First-principles data

Q: What does r2SCAN with HSE06 band edges + a hydrogenic model with r2SCAN's band mass give for Ti_Ga in IGZO (ZnInGaO4) [R3m] (optimal growth conditions for doping, Ti at -3.92 eV and Ga at -0.8 eV on a chemical-potential scale where the pure elements are 0) (remark: not checked against measurements)?
A: The energy of formation for net charge 0 with the electron chemical potential at the VBM is 0.33 eV.

Task: estimate the r2SCAN with HSE06 band edges result for Nb_Al in α-aluminium oxide (optimal growth conditions for doping, Nb at -0.73 eV and Al at -2.53 eV on a chemical-potential scale where the pure elements are 0) (remark: not checked against measurements).
Answer: energy of formation for net charge +2 with the electron chemical potential at the VBM -5.58 eV, energy of formation for net charge +1 with the electron chemical potential at the VBM -1.82 eV, energy of formation for net charge 0 with the electron chemical potential at the VBM 3.04 eV, energy of formation for net charge -1 with the electron chemical potential at the VBM 9.31 eV, energy of formation for net charge -2 with the electron chemical potential at the VBM 18.23 eV and defect formation enthalpy with the Fermi energy at midgap 2.24 eV

Q: What does r2SCAN with HSE06 band edges give for Ru_Al in ordered Sc0.125Al0.875N [Cm] (ordered alloy, lattice site 2a, coordination shell N ×4 at avg. 1.91 Å, best-case growth for forming this defect, Δμ(Ru) = 0 eV, Δμ(Al) = -2.23 eV w.r.t. the pure elements) (remark: the host itself is unstable; the chemical potentials are unsure; an unsure finite-size correction; not checked against measurements)?
A: The energy of formation for net charge +3 with the electron chemical potential at the VBM is -0.54 eV, the energy of formation for net charge -3 with the electron chemical potential at the VBM is 16.70 eV and the energy of formation for net charge -4 with the electron chemical potential at the VBM is 22.36 eV.

Q: What does r2SCAN with HSE06 band edges give for Ga_Be in wurtzite beryllia [P63mc] (optimal growth conditions for doping, Ga at -0.17 eV and Be at -2.59 eV on a chemical-potential scale where the pure elements are 0) (remark: an unsure finite-size correction; not checked against measurements)?
A: The energy of formation for net charge -3 with the electron chemical potential at the VBM is 29.03 eV, the energy of formation for net charge -4 with the electron chemical potential at the VBM is 38.99 eV and the energy of formation for net charge -5 with the electron chemical potential at the VBM is 48.95 eV.

Task: estimate the HSE06 hybrid DFT result for Mo_Zr in t-zirconium oxide (chemical potentials referenced to the elemental phases) (remark: a hybrid suits this metal reservoir poorly; not checked against measurements).
Answer: energy of formation for net charge -2 with the electron chemical potential at the VBM 15.80 eV

Task: estimate the r2SCAN with HSE06 band edges result for Ba_Ge in zinc-blende Ge0.5Si0.5 [F-43m] (optimal growth conditions for doping, Ba at -1.87 eV and Ge at 0 eV on a chemical-potential scale where the pure elements are 0) (remark: not converged with the cell's size; not checked against measurements).
Answer: energy of formation for net charge 0 with the electron chemical potential at the VBM 5.28 eV, energy of formation for net charge -1 with the electron chemical potential at the VBM 5.82 eV, energy of formation for net charge -2 with the electron chemical potential at the VBM 6.67 eV and defect formation enthalpy with the Fermi energy at midgap 5.28 eV

Task: estimate the r2SCAN+rVV10 with HSE06 band edges result for Zn_i in h-boron nitride (best-case growth conditions for incorporation, μ_Zn = 0 eV with the elemental standard state as zero) (remark: a lower state may be missing; not checked against measurements).
Answer: energy of formation for net charge +1 with the electron chemical potential at the VBM 1.94 eV, energy of formation for net charge 0 with the electron chemical potential at the VBM 4.70 eV, energy of formation for net charge -1 with the electron chemical potential at the VBM 9.80 eV, energy of formation for net charge -2 with the electron chemical potential at the VBM 15.71 eV and defect formation enthalpy with the Fermi energy at midgap 4.70 eV

Q: What does HSE06 hybrid DFT give for Sc on C's site in 4H-SiC [P63mc] (on the 2b site with 4 Si neighbours at a mean 1.88 Å, with the pure elements as reservoirs) (remark: a lower state may be missing; a hybrid suits this metal reservoir poorly; not checked against measurements)?
A: The energy of formation for net charge -1 with the electron chemical potential at the VBM is 11.46 eV.

Q: What does r2SCAN with HSE06 band edges give for B_O in ordered Hf0.5Zr0.5O2 [P21] (ordered alloy structure, 2a position with a local environment of 2 Zr, 1 Hf and 1 O at distances averaging 2.21 Å, growth conditions minimizing the defect formation energy, μ − μ(element) = -0.18 eV for B and -4.2 eV for O) (remark: not checked against measurements)?
A: The energy of formation for net charge +3 with the electron chemical potential at the VBM is -6.34 eV, the energy of formation for net charge +2 with the electron chemical potential at the VBM is -2.73 eV, the energy of formation for net charge +1 with the electron chemical potential at the VBM is 1.00 eV, the energy of formation for net charge 0 with the electron chemical potential at the VBM is 4.95 eV, the energy of formation for net charge -1 with the electron chemical potential at the VBM is 8.97 eV and the energy of formation for net charge -2 with the electron chemical potential at the VBM is 13.67 eV.

Q: What does r2SCAN+rVV10 with HSE06 band edges give for W_Ge in alpha-germanium monotelluride (optimal growth conditions for doping, W at -0.17 eV and Ge at 0 eV on a chemical-potential scale where the pure elements are 0) (remark: not checked against measurements)?
A: The energy of formation for net charge +4 with the electron chemical potential at the VBM is 2.69 eV, the energy of formation for net charge +1 with the electron chemical potential at the VBM is 2.07 eV and the defect formation enthalpy with the Fermi energy at midgap is 2.43 eV.

Q: What does r2SCAN with HSE06 band edges give for interstitial Cu in cubic Y2O3 [Ia-3] (in the growth that favours it most, with chemical potentials relative to the elements of 0 eV for Cu) (remark: a lower state may be missing; the guest may have taken a host atom's site; not checked against measurements)?
A: The energy of formation for net charge -1 with the electron chemical potential at the VBM is 8.48 eV.

Q: What does r2SCAN with HSE06 band edges give for Mo_Ta in anosovite-type tritantalum pentanitride (8f Wyckoff site, 6 N neighbours at a mean 2.09 Å, Δμ_Mo = -0.08 eV, Δμ_Ta = -1.68 eV) (remark: not checked against measurements)?
A: The energy of formation for net charge +1 with the electron chemical potential at the VBM is -0.29 eV, the energy of formation for net charge 0 with the electron chemical potential at the VBM is 1.48 eV, the energy of formation for net charge -1 with the electron chemical potential at the VBM is 3.47 eV, the energy of formation for net charge -2 with the electron chemical potential at the VBM is 5.84 eV, the energy of formation for net charge -3 with the electron chemical potential at the VBM is 8.15 eV and the defect formation enthalpy with the Fermi energy at midgap is 0.84 eV.

Task: estimate the r2SCAN with HSE06 band edges result for Ta_Ti in rutile titania [P42/mnm] (optimal growth conditions for doping, Ta at -1.66 eV and Ti at -2.55 eV on a chemical-potential scale where the pure elements are 0) (remark: not checked against measurements).
Answer: energy of formation for net charge +1 with the electron chemical potential at the VBM -3.14 eV and defect formation enthalpy with the Fermi energy at midgap -1.46 eV

Q: What does r2SCAN with HSE06 band edges give for As_i in sinoite (disilicon dinitride oxide) (best-case growth conditions for incorporation, μ_As = 0 eV with the elemental standard state as zero) (remark: a lower state may be missing; an unsure finite-size correction; not checked against measurements)?
A: The energy of formation for net charge +3 with the electron chemical potential at the VBM is 0.01 eV, the energy of formation for net charge +2 with the electron chemical potential at the VBM is 0.42 eV and the energy of formation for net charge -3 with the electron chemical potential at the VBM is 19.29 eV.

Task: estimate the r2SCAN+rVV10 with HSE06 band edges result for interstitial Al in rhombohedral Sb2Te3 [R-3m] (in the growth that favours it most, with chemical potentials relative to the elements of -0.99 eV for Al) (remark: an unsure finite-size correction; a lower state may be missing; not checked against measurements).
Answer: energy of formation for net charge +3 with the electron chemical potential at the VBM 0.93 eV, energy of formation for net charge +1 with the electron chemical potential at the VBM 1.14 eV and defect formation enthalpy with the Fermi energy at midgap 1.36 eV

Q: What does r2SCAN+rVV10 with HSE06 band edges give for La_Mo in 2H-molybdenum(IV) selenide (optimal growth conditions for doping, La at -5.51 eV and Mo at -1.67 eV on a chemical-potential scale where the pure elements are 0) (remark: the defect may not keep this charge in a larger cell; not checked against measurements)?
A: The energy of formation for net charge +1 with the electron chemical potential at the VBM is 5.50 eV.